Simulation summary

With HSE06 ΔSCF on r2SCAN geometries, we obtain for Mg replacing B paired with the N vacancy (Mg_B–V_N) in c-BN (charge 0, atom: N with 3 B at 1.50 Å and 1 Mg at 1.91 Å, 1.9 Å from the defect) (remark: such values missed their lab check) a N 1s core-level shift relative to the perfect crystal of -1.59 eV.
With PBEsol ΔSCF on HSE06 geometries, we obtain for an N atom (bonded to 4 Ga at 1.95 to 2.00 Å; 3.1 Å from the defect's centre; 6.2 Å into the GaN from the interface at the N face (000-1) of GaN) at an N vacancy (charge 0; spin moment 1 μB; 6.2 Å into the GaN from the interface at the N face (000-1) of GaN) in a stack of pseudomorphic Al0.25Ga0.75N on GaN(0001) (remark: atoms' shifts narrowly missed their lab check; one small model of the interface; the alloy is an ordered stand-in; the mean of any spin-split line) a N 1s core-level shift (CLS) from the mean binding energy inside the GaN in the absence of the defect of 0.00 eV.
Calculations on an N atom (bonded to 2 H, and to Si of the surface) of intact adsorbed NH2 on Si(100)-(2×1):H with H–Si–Si–H dimers (0.85 nm⁻² coverage) with HSE06 ΔSCF on r2SCAN+rVV10 geometries (remark: not checked against measurements; at best metastable, as a reacted form is lower; a bond of the surface opens) yield a XPS chemical shift of N 1s vs. N bonded to 3 H in NH3(g) of -2.49 eV.
Calculations on an N atom (in C6H19N3OTa; bonded to 2 C and Ta, and to Ga of the surface) of the adsorbed product of the step O-Ta(NMe2)4* + H2O → O-Ta(NMe2)3(OH)* + HNMe2 (earlier: Ta(NMe2)5 binds at O-H and loses NMe2 as HNMe2) on amorphous InGaZnO4 surface with OH at an areal density of 6.9 nm⁻² (0.86 nm⁻² coverage) with PBEsol ΔSCF on r2SCAN+rVV10 geometries (remark: not checked against measurements; one small patch, and a learned potential made the glass; the surface is metastable, as it has a lower form; the product may have lower forms) yield a N 1s core-level shift vs. N bonded to 2 C and Ta in gas-phase Ta(NMe2)5, averaged over 5 such atoms of 0.25 eV.
Calculations on an N atom (in C2H8N, which has no bond to the surface; bonded to 2 H and 2 C; donating 2 H bonds to O) of reacted HNMe2 (turned into C2H8N (with H from the slab, with no bond to the surface)) on α-quartz SiO2(10-10) with 7.6 vicinal OH/nm² (0.76 nm⁻² coverage) with r2SCAN ΔSCF on r2SCAN+rVV10 geometries (remark: not checked against measurements; other products may be lower) yield a core-level N 1s binding-energy shift relative to N bonded to H and 2 C in gaseous HNMe2 of 2.22 eV, an initial-state part of the N 1s shift (relative to N bonded to H and 2 C in gaseous HNMe2) of 3.22 eV and a final-state (screening) part of the N 1s shift (relative to N bonded to H and 2 C in gaseous HNMe2) of -1.00 eV.
With HSE06 ΔSCF on r2SCAN geometries, we obtain for Al replacing Ga paired with Si replacing Ga (Al_Ga–Si_Ga) in hexagonal GaN (charge +1, atom: N with 1 Si at 1.79 Å, 1 Al at 1.95 Å and 2 Ga at 2.02 Å, 1.8 Å from the defect) (remark: such values missed their lab check) a N 1s core-level shift relative to the perfect crystal of 0.86 eV.
With HSE06 ΔSCF on r2SCAN+rVV10 geometries, we obtain for an N atom (in C6H18N3Zr; bonded to 2 C and Zr, and to Hf of the surface; one of 2 alike) of the adsorbed product of the step Zr(NMe2)4 → Zr(NMe2)3* + NMe2* on bare, unpassivated (-111) surface of the monoclinic polymorph of HfO2 (0.76 nm⁻² coverage) (remark: not checked against measurements; the product may have lower forms) a binding-energy shift of the N 1s photoelectron peak relative to the N site bonded to 2 C and Zr in the gas-phase TDMAZ precursor of 0.51 eV.
Calculations on Sc replacing Al paired with the Al vacancy (Sc_Al–V_Al) in wurtzite AlN (charge -3, atom: N with 3 Al at 1.78 to 1.80 Å, 2.1 Å from the defect) with HSE06 ΔSCF on r2SCAN geometries (remark: such values missed their lab check) yield a N 1s core-level shift relative to the perfect crystal of -3.01 eV.